DFT results

At the SevenNet-l3i5 (machine-learned potential) level, substitutional Ni on the Al site (Ni_Al) (site 2 of 7) in Al11Hf5 (P4mm, tetragonal) (1 of 22 replaced) shows an energy of substitution of -0.1 eV.
At the rev-vdW-DF2 level, substitutional Hf on the Mo site (Hf_Mo) in A15 SnMo3 (Pm-3n, cubic) (1 of 24 replaced) (remark: doubtful: it includes the strain energy of another functional's geometry) shows an energy of substitution of -1.0 eV.
At the PBEsol level, substitutional O on the Br site (O_Br) in a sheet of scandium(III) bromide (1 of 24 replaced) shows an energy of substitution of 0.4 eV.
At the PET-OMAD-S (machine-learned potential) level, substitutional In on the Sb site (In_Sb) in Pd3Ca2Sb (P63/mmc, hexagonal) (1 of 6 replaced) shows an energy of substitution of 0.6 eV.